[transition-state theory on rev-vdW-DF2//r2SCAN+rVV10] clean Mo(110) surface, reaction [C4H9O3P]H* + Mo(NtBu)2(NMe2)2 → [C4H9O3P]Mo(NtBu)2(NMe2)* + HNMe2 (Mo(NtBu)2(NMe2)2 = bis(tert-butylimido)bis(dimethylamido)molybdenum) at a full inhibitor layer of butylphosphonic acid (bound by BuPO3H2 → PC4H10O3* + ½ H2; 5.9 per nm²), less one molecule per cell,, 1.54 nm² surface unit cell, gas-phase pressure of 10 Pa (remark: not checked against measurements; from a constrained structure, not a true saddle; the reference layer relaxed to a lower form; with estimated vibrations): k_B T² d ln k/dT for the reaction from the adsorbed state at 250 °C = 4.66 eV, log10 of the first-order rate constant for reaction of the adsorbed species, in s⁻¹, at 250 °C = -35.3, log10 of the probability of reaction per gas-surface collision at 250 °C = -50.8
[r²SCAN] InGaZnO4 (R3m) containing 1.4×10²¹ cm⁻³ of Ge_In defects (11.1% of In sites), crystalline, separate Ga and Zn layers, periodic dopants (q = 0), undoped r2SCAN cell, w/o SOC (remark: the same calculation in HSE06 missed its lab check): Burstein–Moss shift of the undoped host at the same electron concentration in the rigid-band approximation = 1.350 eV, optical mass m_opt of the unperturbed host bands filled to the same electron concentration = 0.467 m_0, unscreened plasma energy of the undoped host in the rigid-band approximation at the same electron concentration = 2.01 eV
[ωB97M(2)//PBE0-D3(BJ)] gas-phase reaction WCl5(OiPr) → WCl4(OiPr) + Cl: bond-breaking enthalpy at 298 K = 225.3 kJ/mol
[HSE06 on r2SCAN+rVV10 geometries] GaN in the flat-layer P6_3/mmc-type hexagonal structure (planarity imposed), 8.33% of cation sites occupied by La, lattice-matched in plane to wurtzite (0001), biaxially strained by -1%, one SQS supercell (Ga44La4N48) (remark: not checked against measurements): anion-aligned VBM shift from the wurtzite film = 0.13 eV, E_CBM − E_CBM(wurtzite film), aligned at the anions = -0.21 eV
[RPBE + transition-state theory with r2SCAN vibrations] Al3Hf in I4/mmm, interstitial Al, D022 structure (remark: the same calculation in r2SCAN missed its lab check on diffusion in compounds): log₁₀(D_d / cm² s⁻¹) of the defect itself at 300 °C, perpendicular to the c axis = -11.0
[LDA] perovskite-type SrTiO3 in which hafnium replaces 1 of the titanium atoms in 4 formula units, (111)-oriented film under +2% biaxial strain, space group P1, pseudocubic axes with a ≤ b ≤ c (remark: the same calculation in PBEsol on the r2SCAN+rVV10 structure missed its lab check; for one orientation of the dopants): high-frequency dielectric constant along a = 5.57, ε^∞_bb = 5.60, optical-frequency dielectric constant for E ∥ c = 5.48
[r2SCAN with HSE06 band edges] hexagonal GaN, interstitial O atom (remark: a lower state may be missing; such peaks were too low in GaN): PL peak position for radiative electron capture by the +1 charge state = 1.10 eV
[PBEsol on HSE06 geometries] indium gallium zinc oxide (InGaZnO4) in P2/m, Ga-site Ag, Ga and Zn ordered in rows, charge -1, spin 1/2, about Cs symmetry, nucleus: Ga with 5 O at 1.90 to 1.97 Å, 3.08 Å from the atom with the most spin (remark: the isotropic part lacks core polarization): Fermi contact term for ⁶⁹Ga = -28.9 MHz, ⁶⁹Ga anisotropic hyperfine parameter b (A∥ = a + 2b) = 0.57 MHz
[LAK on r2SCAN geometries] amorphous In-Ga-Zn oxide (In:Ga:Zn = 1:1:2), Zn atom (bonded to 4 O; 3.05 Å from the defect) at interstitial H (charge -1; as H on metal; nearest metals Zn at 1.7 Å, Ga at 1.7 Å, Zn at 2.9 Å, Zn at 3.0 Å and In at 3.3 Å) (remark: such values missed their lab check; a learned potential made the glass; usually not the lowest form at this charge; includes a lasting rearrangement of the glass): ⁶⁷Zn quadrupolar coupling constant C_Q = 33.6 MHz
[r2SCAN with spin–orbit coupling] lanthanum nickel iodide (La2Ni2I) in P-6m2, r²SCAN geometry (remark: without dispersion, so weakly bound layers or chains may lie too far apart): ballistic conductance per unit area across the (0001) plane = 0.155 ×10¹⁵ S/m², ballistic conductance per unit area across the (10-10) plane = 0.370 ×10¹⁵ S/m², ballistic conductance per unit area across the (11-20) plane = 0.361 ×10¹⁵ S/m², ballistic conductance per unit area across the (10-11) plane = 0.355 ×10¹⁵ S/m²
[PBE0-D3(BJ) on r2SCAN+rVV10 geometries] amorphous-phase Y2Si2O7, reaction Si-O + H2O → Si-OH + H-O of one molecule with one Si-O bond, averaged over 2 representative bonds (remark: barely checked against measurements; a learned potential made the glass; probably about 0.2 eV too low, to judge by coupled cluster on molecules; the search is unsure in glasses with a metal; many such bonds gave no path; the molecule may have easier ways to react; includes the molecule's move from another atom, where it may react more easily; at some sites a higher saddle may lie on the way): activation energy E_a from the lowest-energy pre-reaction state at the bond = 1.03 eV
[PBEsol (partly with r2SCAN force constants) + T-matrix and Boltzmann transport] wurtzite AlN, N-site H, +2 charge state, excluding phonon scattering by free carriers, isotropic average (remark: the same calculation in r2SCAN missed its lab check on dopants that give free carriers; the defect's scattering is probably a little low): lattice thermal conductivity at 300 K for a defect concentration of 1 × 10¹⁷ cm⁻³ = 312 W/m·K, lattice thermal conductivity at 300 K for a defect concentration of 1 × 10¹⁸ cm⁻³ = 306 W/m·K, lattice thermal conductivity at 300 K for a defect concentration of 1 × 10¹⁹ cm⁻³ = 263 W/m·K, phononic thermal conductivity at 300 K with 1 × 10²⁰ defects per cubic centimeter = 148 W/m·K, lattice thermal conductivity κ_L (300 K, 1e21 defects/cm³) = 56.1 W/m·K
[rev-vdW-DF2] COOH adsorbed on (0001)-oriented Ru precovered with ethylbenzene at 1.3 × 10¹⁴ molecules/cm², 1.59 nm² cell, PhEt: ethylbenzene: shortest interfacial O–Ru bond, adsorbate O to surface Ru = 2.18 Å, shortest interfacial C–Ru bond, adsorbate C to surface Ru = 2.02 Å, max. O-C bond length (adsorbate) = 1.35 Å, d(O–H) in the adsorbate = 0.98 Å
[B2GP-PLYP-D3(BJ)//ωB97X-D3(BJ)] the gas-phase dissociative electron attachment e⁻ + (CF3)2CO → CF3CO + CF3⁻, parent molecule: hexafluoroacetone (remark: not checked against measurements): 0 K thermochemical limit for the reaction = 1.71 eV
[LAK] oxygen vacancy in TiN(001)/a-HfO2/TiN(001) stack with 5.2 extra O atoms per nm², 3-fold Hf-coordinated site in a-HfO2, 6.1 Å from the electrode's outermost plane at interface 1, 8.6×10¹³ cm⁻² (remark: one site in one model): defect charge q for the Fermi level at that of the electrode = 2 e, electrons donated by the defect to the electrode (Bader) = 0.70
[r2SCAN+rVV10] non-crystalline Ta2O5 with 4.7 surface OH groups per square nanometer, reaction [C2H3O2]* + MoO2Cl2 → Cl* + [C2H3O2]MoO2Cl* at a full inhibitor layer of acetic acid (bound by AcOH + OH* → C2H3O2* + H2O; 3.9 per nm²), less one molecule per cell,, 1.27 nm² surface unit cell (remark: one patch of a glass that a learned potential made; the slab has a lower form): Bader charge of the reacting Ta atom at the transition state = 2.98 e, Bader charge of the reacting O atom at the transition state = -1.28 e, Bader charge of the reacting Mo atom at the transition state = 2.63 e, Bader charge of the reacting Cl atom at the transition state = -0.64 e
[DD-PBE0 on r2SCAN+rVV10 geometries] anatase TiO2 with 1 Sc for Ti and 1 Ta for Ti in 8 formula units, lowest arrangement found, stress-free, space group P-42m (remark: not checked against measurements): calculated VBM–CBM gap = 3.59 eV
[r²SCAN] a-In-Zn-O (cation ratio In:Zn = 1:2), In atom (with a share of the trapped electrons; neighbours O at 2.07, 2.11, 2.26 and 2.33 Å; nearest metal In at 3.05 Å; 2.78 Å from the defect) at interstitial H (charge -1; as a hydroxyl; nearest metals Zn at 2.4 Å, Zn at 2.5 Å, In at 2.6 Å, In at 2.6 Å and In at 2.8 Å) (remark: a learned potential made the glass; it may ionize in a larger cell; metals trap two of the electrons, and in HSE06 such forms are almost never as stable as charge +1; includes a lasting rearrangement of the glass): gain ΔN_s in sphere-integrated s-state occupation, referenced to the same atom in the defect-free system = 0.07
[LDA] wurtzite AlN with Mg on 16.7% of the cation sites and Ti on 16.7% of the cation sites, (0001) film at +3% biaxial strain, one quasi-random Al32Mg8Ti8N48 cell (remark: not checked against measurements): longitudinal sound velocity v_33^D = 8.11 km s⁻¹
[PBEsol on HSE06 geometries] zinc-blende GaAs in F-43m, Ga on As's site, charge -1, spin 1/2, about C3v symmetry, nucleus: As with 4 Ga at 2.45 to 2.46 Å, 8.09 Å from the atom with the most spin, mean of 3 alike (remark: the isotropic part lacks core polarization; in a test radical the isotropic part was over 25% off the all-electron value): isotropic part of the ⁷⁵As hyperfine interaction = 11.5 MHz, axial hyperfine interaction parameter b for ⁷⁵As (where A∥ = a + 2b) = 6.14 MHz
[r²SCAN] ruthenium silicide (RuSi) in Pm-3m, Si-site Ti (remark: not checked against measurements): defect formation energy relative to the lowest-energy Ti site at the Ru-rich limit where a native defect becomes spontaneous = 0.00 eV, defect formation energy relative to the lowest-energy Ti site at the Si-rich limit where a native defect becomes spontaneous = 0.09 eV, formation energy above that of the most favorable Ti site, for chemical potentials at the middle of their allowed range = 0.00 eV
[GGA-PBEsol] B2 NiAl in Pm-3m, Al on the Ni site (remark: not checked against measurements): relaxation volume ΔV_rel = 6.8 Å³, rate of change of formation energy with (001) in-plane biaxial tensile strain = -51 meV/%, strain coefficient of the formation energy for uniaxial stress along [100], tension positive = -16 meV/%
[r2SCAN+rVV10//rev-vdW-DF2] CHCHC adsorbed on Ir(111) precovered with 3.9 O per nm², 1.03 nm² cell (remark: the same calculation in rev-vdW-DF2 missed its lab check on clean surfaces): formation energy (reference species: CH4(g), H2(g)) = 3.53 eV, shift in adsorption energy vs. the clean surface (positive if weaker) = 0.43 eV
[HSE06 + Boltzmann transport with a constant mean free path] palladium bismuth sulfide (Pd3Bi2S2) in C2/m, r2SCAN-relaxed structure, c < b < a (remark: the same calculation in r2SCAN missed its lab check; so anisotropic that a polycrystal's value can lie far from the mean): direction-averaged ordinary low-field Hall coefficient R_H at 295 K (negative for electrons) = 1.77 ×10⁻¹⁰ m³/C
[ωB97M-V/SMD//B3LYP-D4] HF-induced splitting of GeH3-SiH3 (SiGe model cluster) at its Ge–Si bond under aqueous conditions, 3 additional explicit water molecules, 1 M etchant, direct pathway without adduct formation (remark: this method missed its lab check; the change with temperature is unreliable; ωB97M-V's barriers for Ge and SiGe are far above those from measured etch rates): ΔG‡ at 80 °C (maximum rise in G from the reactants or any prior minimum) = 177.0 kJ/mol, decadic logarithm of the Eyring–Polanyi rate per bond in s⁻¹ at 80 °C with etchant at 1 mol dm⁻³ = -13.3
[binary-encounter-Bethe (BEB) theory on Hartree-Fock orbitals with an ωB97M-V threshold] gaseous BBr2(SH), name: dibromo(sulfanyl)borane (remark: not checked against measurements): σ_max (total electron-impact ionization) = 13.0 Å², E(σ_max) for electron-impact ionization = 64 eV
[r²SCAN] InGaZnO4 (R3m) containing 1.4×10²¹ cm⁻³ of Si_Ga defects (11.1% of Ga sites), crystalline, separate Ga and Zn layers, periodic dopants (q = 0), undoped r2SCAN cell, w/o SOC (remark: the same calculation in HSE06 missed its lab check): ε_F − ε_v = 3.082 eV, increase in the optical absorption threshold energy = 1.346 eV, m*_e,opt = 0.471 m_0, unscreened plasma energy ħω_p = 2.00 eV
[rev-vdW-DF2] α-cristobalite SiO2(101) with 4.9 single silanols per nm², band of the O-H stretch of OH bonded to Si (4 modes per cell), 1.6 nm² cell: average bond length for the stretching mode = 0.976 Å
[PBEsol on HSE06 geometries] sinoite (Si2N2O), N vacancy, charge +2, spin 1/2, about C1 symmetry, nucleus: N with 3 Si at 1.69 to 1.74 Å, 1.69 Å from the atom with the most spin (remark: this charge is never the stable one): ¹⁴N isotropic hyperfine coupling constant = 10.6 MHz, nitrogen-14 anisotropic hyperfine parameter (A∥ − a)/2 = 2.96 MHz, e²Qq/h (¹⁴N) = -2.05 MHz, spin density integrated over the atom's Voronoi cell = 0.057 electrons
[r2SCAN with spin–orbit coupling + Boltzmann transport with a constant mean free path] intermetallic LaNiZn in P-62m, r²SCAN geometry (remark: not checked against measurements): transverse orbital magnetoresistance Δρ/ρ at Bλ = 100 T nm (averaged over three axes) = 2.8 %, transverse orbital magnetoresistance Δρ/ρ at Bλ = 1000 T nm (averaged over three axes) = 55 %, relative resistivity change from orbital motion in a longitudinal magnetic field, averaged over three axes at Bℓ = 100 T nm = 1.5 %, relative resistivity change from orbital motion in a longitudinal magnetic field, averaged over three axes at Bℓ = 1000 T nm = 25 %
[LAK on r2SCAN geometries] a-In-Zn-O (cation ratio In:Zn = 1:1), Zn atom (bonded to 4 O; 3.54 Å from the defect) at an O vacancy (charge 0; the missing O was bonded to 2 In and 1 Zn; nearest metals In at 1.7 Å, Zn at 1.7 Å, In at 1.8 Å, Zn at 3.4 Å and Zn at 3.5 Å) (remark: such values missed their lab check; a learned potential made the glass): ⁶⁷Zn quadrupolar coupling constant C_Q = 22.9 MHz
[optB88-vdW//rev-vdW-DF2] an adlayer of atomic F on Si-terminated MnP-type RhSi(011) (axes b < a < c), 1.58 nm² cell (remark: not checked against measurements; the surface itself rearranges; lies above a mixture of thinner and denser layers in rev-vdW-DF2; may be far too high, as forms that rebuild the surface were set aside): mean reaction energy per adsorbate for forming the adlayer from F2(g), at 10.1 nm⁻² = -3.76 eV